Computed values

wurtzite AlSb (P63mc)
functional: GGA-PBEsol
theoretical density: 4.239 g cm⁻³
⟨d_NN⟩: 2.662 Å
unit-cell parameter a: 4.339 Å
c: 7.147 Å
Sb-site bond length averaged over the 4 nearest neighbours: 2.665 Å
measured: AlSb (zincblende, F-43m): density = 4.22 g/cm³

Ba3HfSn2O9 (P4/mmm)
functional: r²SCAN
theoretical density: 7.543 g cm⁻³
⟨d_NN⟩: 2.238 Å
unit-cell parameter a: 4.154 Å
c: 12.40 Å
Sn-site bond length averaged over the 6 nearest neighbours: 2.070 Å

monoclinic ZrGeSiS₆ (P2)
functional: GGA-PBE
theoretical density: 2.134 g cm⁻³
⟨d_NN⟩: 2.199 Å
unit-cell parameter a: 6.536 Å
b-axis lattice constant: 7.519 Å
c: 6.847 Å
conventional unit-cell parameter β: 117.3 degrees

tetragonal InSb (P4/mmm)
functional: GGA-PBEsol
theoretical density: 7.407 g cm⁻³
⟨d_NN⟩: 3.274 Å
unit-cell parameter a: 3.274 Å
c: 4.947 Å
In-site bond length averaged over the 14 nearest neighbours: 3.533 Å
measured: InSb (cubic, F-43m): density = 5.775 g/cm³ (300 K)

orthorhombic MoSO₆ (Pmn2₁)
functional: rev-vdW-DF2
theoretical density: 3.391 g cm⁻³
⟨d_NN⟩: 1.638 Å
unit-cell parameter a: 3.082 Å
b-axis lattice constant: 17.07 Å
c: 4.170 Å
S-site bond length averaged over the 5 nearest neighbours: 1.922 Å

tetragonal TaTiAl₂ (I4/mmm)
functional: GGA-PBE
theoretical density: 7.152 g cm⁻³
⟨d_NN⟩: 2.828 Å
unit-cell parameter a: 4.000 Å
c: 8.208 Å
Ti-site bond length averaged over the 12 nearest neighbours: 2.853 Å

monoclinic ordered Zn₀.₅Cd₀.₂₅Hg₀.₂₅Te (Cm)
functional: GGA-PBEsol
theoretical density: 6.431 g cm⁻³
⟨d_NN⟩: 2.670 Å
unit-cell parameter a: 14.68 Å
b-axis lattice constant: 4.423 Å
c: 7.701 Å
conventional unit-cell parameter β: 99.80 degrees

rhombohedral Hf₂ZrNbO₈ (R3m)
functional: GGA-PBEsol
theoretical density: 8.809 g cm⁻³
⟨d_NN⟩: 2.162 Å
unit-cell parameter a: 3.544 Å
c: 34.80 Å
Nb-site bond length averaged over the 8 nearest neighbours: 2.152 Å

hexagonal LaTiGa₄ (P6/mmm)
functional: GGA-PBEsol
theoretical density: 6.804 g cm⁻³
⟨d_NN⟩: 2.700 Å
c: 6.892 Å
La-site bond length averaged over the 12 nearest neighbours: 3.214 Å

TaNbO5 (P2/m), at 20 GPa
functional: GGA-PBE
theoretical density: 7.283 g cm⁻³
⟨d_NN⟩: 1.900 Å
shortest Nb–neighbor distance in the first coordination shell: 1.884 Å
longest center-to-vertex distance in the Nb coordination polyhedron: 2.072 Å
(V − V_0)/V_0: -35.43 %

trigonal MoSi₃C₄ (P3m1)
functional: GGA-PBEsol
theoretical density: 4.328 g cm⁻³
⟨d_NN⟩: 1.903 Å
unit-cell parameter a: 3.089 Å
c: 10.60 Å
Mo-site bond length averaged over the 4 nearest neighbours: 2.037 Å

tetragonal ordered InP₀.₅As₀.₅ (P4̄m2)
functional: LDA
theoretical density: 5.335 g cm⁻³
⟨d_NN⟩: 2.556 Å
unit-cell parameter a: 4.196 Å
c: 5.933 Å
In-site bond length averaged over the 4 nearest neighbours: 2.570 Å

trigonal ordered VTiS₃.₅Se₀.₅ (P3m1)
functional: PBE+D3(BJ)
theoretical density: 3.996 g cm⁻³
⟨d_NN⟩: 2.384 Å
unit-cell parameter a: 3.280 Å
c: 22.34 Å
Ti-site bond length averaged over the 6 nearest neighbours: 2.392 Å

Ni2In3Al (Cmmm)
functional: GGA-PBEsol
theoretical density: 7.455 g cm⁻³
⟨d_NN⟩: 2.534 Å
unit-cell parameter a: 8.478 Å
b-axis lattice constant: 12.04 Å
c: 4.268 Å
Ni-site bond length averaged over the 8 nearest neighbours: 2.606 Å

cubic RbPbBr₃ (Pm3̄m)
functional: GGA-PBEsol
theoretical density: 4.365 g cm⁻³
⟨d_NN⟩: 3.180 Å
unit-cell parameter a: 5.873 Å
Rb-site bond length averaged over the 12 nearest neighbours: 4.152 Å

orthorhombic ordered Ta₀.₅Nb₀.₅P (Pmm2)
functional: GGA-PBEsol
theoretical density: 8.976 g cm⁻³
⟨d_NN⟩: 2.520 Å
unit-cell parameter a: 3.286 Å
b-axis lattice constant: 3.319 Å
c: 5.697 Å
P-site bond length averaged over the 6 nearest neighbours: 2.521 Å